When the reaction Ir(MeCp)(cod)* + O* → Ir(cyclo[CH2CH2CHCHCH2CHCHCH])(MeCp)* + OH* on Ir(100) (cod: 1,5-cyclooctadiene) is calculated with rev-vdW-DF2, the C–H distance in the transition state, breaking bond is 1.34 Å, the H-O bond length in the transition state (forming bond) is 1.33 Å, the magnitude of the TS imaginary frequency with the slab atoms held fixed is 1453 cm⁻¹, the net QTAIM charge on the adsorbate in the transition state is -0.34 e and the ZPVE correction to the forward barrier height is -0.17 eV.